{"formula": "Zr₅Sb₃As", "sg": "#193", "xc": "r²SCAN", "Zr–As nearest-neighbor distance [Å]": 2.71, "Zr–Sb nearest-neighbor distance [Å]": 2.95, "shortest Zr–Zr bond length [Å]": 2.97}
{"formula": "CoZrY", "sg": "#11", "xc": "r²SCAN", "Zr–Co nearest-neighbor distance [Å]": 2.53, "Y–Co nearest-neighbor distance [Å]": 2.84}
{"formula": "KCs₅H₆", "sg": "#12", "xc": "r2SCAN+rVV10", "K–H nearest-neighbor distance [Å]": 2.92, "Cs–H nearest-neighbor distance [Å]": 3.08}
{"formula": "Al₄Zn₅", "sg": "#139", "xc": "r²SCAN", "Zn–Al nearest-neighbor distance [Å]": 2.73, "shortest Zn–Zn bond length [Å]": 2.75}
{"formula": "Sn₂Pd₄Sr", "sg": "#140", "xc": "r²SCAN", "Pd–Sn nearest-neighbor distance [Å]": 2.72, "Sr–Pd nearest-neighbor distance [Å]": 3.21}
{"formula": "Ru₂LaNaO₈", "sg": "#1", "xc": "r²SCAN", "Ru–O nearest-neighbor distance [Å]": 1.75, "La–O nearest-neighbor distance [Å]": 2.40, "Na–O nearest-neighbor distance [Å]": 2.44}
{"formula": "InRh₂Nb₂", "sg": "#127", "xc": "r²SCAN", "Nb–Rh nearest-neighbor distance [Å]": 2.67, "shortest In–In bond length [Å]": 2.96}
{"formula": "Ce₂SiBr₂", "sg": "#166", "xc": "r2SCAN+rVV10", "Ce–Si nearest-neighbor distance [Å]": 3.01, "Ce–Br nearest-neighbor distance [Å]": 3.06}
{"formula": "Y2BC2", "sg": "I4/mmm", "xc": "r²SCAN", "B–C nearest-neighbor distance [Å]": 1.49, "Y–C nearest-neighbor distance [Å]": 2.39}
{"formula": "MnMg₃Li₂O₆", "sg": "#12", "xc": "r2SCAN+U", "Mn–O nearest-neighbor distance [Å]": 1.92, "Mg–O nearest-neighbor distance [Å]": 2.01, "Li–O nearest-neighbor distance [Å]": 2.06}
{"formula": "UCsH₂Br₈", "sg": "#2", "xc": "r2SCAN+rVV10", "H–Br nearest-neighbor distance [Å]": 1.44, "U–Br nearest-neighbor distance [Å]": 2.67, "Cs–Br nearest-neighbor distance [Å]": 3.80}
{"formula": "Cr₂Sr₂RbF₁₁", "sg": "#139", "xc": "r2SCAN+U", "Cr–F nearest-neighbor distance [Å]": 1.88, "Sr–F nearest-neighbor distance [Å]": 2.64, "Rb–F nearest-neighbor distance [Å]": 2.98}
{"formula": "Fe₂BaP₄", "sg": "#139", "xc": "r²SCAN", "Fe–P nearest-neighbor distance [Å]": 2.18, "Ba–P nearest-neighbor distance [Å]": 3.24}
{"formula": "Pd8AlP2", "sg": "C2/m", "xc": "r²SCAN", "Pd–P nearest-neighbor distance [Å]": 2.34, "Pd–Al nearest-neighbor distance [Å]": 2.56}
{"formula": "Cs2HfCl8", "sg": "C2/m", "xc": "r2SCAN+rVV10", "shortest Cl–Cl bond length [Å]": 2.03, "Hf–Cl nearest-neighbor distance [Å]": 2.43, "Cs–Cl nearest-neighbor distance [Å]": 3.44}
{"formula": "GaNi₃Nb₂", "sg": "#69", "xc": "r²SCAN", "Ni–Ga nearest-neighbor distance [Å]": 2.40, "shortest Nb–Nb bond length [Å]": 2.56}
{"formula": "MgInVCl6", "sg": "C2", "xc": "r2SCAN+U+rVV10", "V–Cl nearest-neighbor distance [Å]": 2.38, "Mg–Cl nearest-neighbor distance [Å]": 2.48, "In–Cl nearest-neighbor distance [Å]": 3.08}
{"formula": "AlMg₁₄Sb", "sg": "#38", "xc": "r²SCAN", "Mg–Al nearest-neighbor distance [Å]": 3.10, "shortest Mg–Mg bond length [Å]": 3.12, "Mg–Sb nearest-neighbor distance [Å]": 3.13}
{"formula": "Ga₃RuY₃", "sg": "#12", "xc": "r²SCAN", "Ru–Ga nearest-neighbor distance [Å]": 2.47, "shortest Ga–Ga bond length [Å]": 2.60, "Y–Ga nearest-neighbor distance [Å]": 2.98, "Y–Ru nearest-neighbor distance [Å]": 3.02}
{"formula": "Ba₅CmO₆", "sg": "#12", "xc": "r²SCAN", "Cm–O nearest-neighbor distance [Å]": 2.43, "Ba–O nearest-neighbor distance [Å]": 2.69}
{"formula": "Sn₄P₃O₁₂", "sg": "#161", "xc": "r²SCAN", "P–O nearest-neighbor distance [Å]": 1.53, "Sn–O nearest-neighbor distance [Å]": 2.05}
{"formula": "Zn₂Ni₃Ti₄", "sg": "#12", "xc": "r²SCAN", "shortest Ni–Ni bond length [Å]": 2.47, "Ti–Ni nearest-neighbor distance [Å]": 2.48, "Ni–Zn nearest-neighbor distance [Å]": 2.49}
{"formula": "Fr4NaHg3F12", "sg": "Im-3m", "xc": "r²SCAN", "Hg–F nearest-neighbor distance [Å]": 2.19, "Na–F nearest-neighbor distance [Å]": 2.40, "Fr–F nearest-neighbor distance [Å]": 3.24}
{"formula": "Bi₂TmTl₃Se₆", "sg": "#12", "xc": "r2SCAN+rVV10", "Tm–Se nearest-neighbor distance [Å]": 2.84, "Bi–Se nearest-neighbor distance [Å]": 2.94, "Tl–Se nearest-neighbor distance [Å]": 3.24}